DFT results

Task: estimate the r2SCAN result for CaPd3O6 (calcium palladium oxide) in Cmmm (temperature: 300).
Answer: r2SCAN Boltzmann-transport lattice thermal conductivity κl along the best-conducting direction at room temperature 47.03 W/(m·K), average lattice thermal conductivity κL at room temperature without isotope scattering (Boltzmann transport equation, r2SCAN) 44.76 W/(m·K), 4ph scattering rate Γ_4ph normalised by the total rate for heat-carrying modes at room temperature (BTE with r2SCAN force constants) 4.7 %, phonon mean-free-path at a normalised accumulated thermal conductivity of 0.5 at room temperature (Peierls–Boltzmann equation, r²SCAN) 177.1 nm, aa component of the lattice thermal conductivity tensor at room temperature (BTE with r2SCAN force constants) 43.96 W/(m·K) and r2SCAN lattice thermal conductivity κL in the b direction at room temperature from the phonon Boltzmann equation 37.01 W/(m·K)